DFT results

Li2H4O2BrI (Pmm2, orthorhombic), +1% axial strain in the [001] direction by DFT-r2SCAN => cell length a 4.196 Å, lattice parameter b 6.176 Å, unit cell dimension c 5.515 Å, calculated density 2.983 g/cm3, mean nearest-neighbour distance 1.506 Å, d_min(Li–first shell) 2.034 Å
AlH3 (Immm, orthorhombic) by r2SCAN+D3(BJ) => cell length a 2.591 Å, lattice parameter b 3.370 Å, unit cell dimension c 7.992 Å, calculated density 1.428 g/cm3, mean nearest-neighbour distance 1.709 Å; vs measured: AlH3 (R-3c): density 1.48 g/cm³
GaAlB2As4 (Amm2, orthorhombic) by DFT-r2SCAN => cell length a 3.659 Å, lattice parameter b 7.313 Å, unit cell dimension c 10.79 Å, calculated density 4.810 g/cm3, mean nearest-neighbour distance 2.218 Å
ordered Sn0.25Ge0.75O2 (Immm, orthorhombic) by DFT-r2SCAN => cell length a 5.915 Å, lattice parameter b 6.321 Å, unit cell dimension c 6.423 Å, calculated density 6.424 g/cm3, mean nearest-neighbour distance 1.898 Å
Li2PbGeS4 (I-42m, tetragonal), -1.2% axial strain in the [001] direction by DFT-r2SCAN => cell length a 6.547 Å, unit cell dimension c 7.777 Å, calculated density 4.204 g/cm3, mean nearest-neighbour distance 2.386 Å, d_min(Pb–first shell) 3.081 Å, longest Pb–neighbour distance in the first coordination sphere 3.193 Å; vs measured: unstrained Li2PbGeS4 (tetragonal, I-42m): a = 6.522, c = 7.76 Å (173 K), density 4.244 g/cm³ (173 K, calculated from X-ray cell)
TiNb2Sb (Ama2) by DFT-r2SCAN => cell length a 5.259 Å, lattice parameter b 7.411 Å, unit cell dimension c 7.445 Å, calculated density 8.136 g/cm3, mean nearest-neighbour distance 2.695 Å
Mg6ZnO7 (R-3m, rhombohedral) by DFT-r2SCAN => cell length a 2.975 Å, unit cell dimension c 50.99 Å, calculated density 4.118 g/cm3, mean nearest-neighbour distance 2.099 Å
NaTaOCl4 (C2, monoclinic), (100)-plane biaxial strain: -0.8% by rVV10 => cell length a 12.40 Å, lattice parameter b 3.849 Å, unit cell dimension c 6.815 Å, calculated density 3.849 g/cm3, mean nearest-neighbour distance 2.362 Å, d_min(O–first shell) 1.923 Å
Nb2InC (R3m, rhombohedral) by DFT-r2SCAN => cell length a 3.163 Å, unit cell dimension c 21.85 Å, calculated density 8.228 g/cm3, mean nearest-neighbour distance 2.400 Å, average nearest-neighbor distance around In (CN = 12) 3.103 Å; vs measured: Nb2InC (P63/mmc): density 8.29 g/cm³ (X-ray diffraction)
ZrVAg (P4/nmm), at 5 GPa by DFT-r2SCAN => cell length a 3.051 Å, unit cell dimension c 11.04 Å, calculated density 8.077 g/cm3, mean nearest-neighbour distance 2.724 Å, d_min(Zr–first shell) 2.841 Å, longest Zr–neighbour distance in the first coordination sphere 3.114 Å
NiAg7 (Fm-3m, cubic) by DFT-r2SCAN => cell length a 8.067 Å, calculated density 10.30 g/cm3, mean nearest-neighbour distance 2.852 Å
Na2Li2SnO4 (C2/m, monoclinic), +1.5% axial strain in the [100] direction by DFT-r2SCAN => cell length a 11.10 Å, lattice parameter b 3.181 Å, unit cell dimension c 7.711 Å, calculated density 3.760 g/cm3, mean nearest-neighbour distance 2.039 Å, d_min(Sn–first shell) 2.044 Å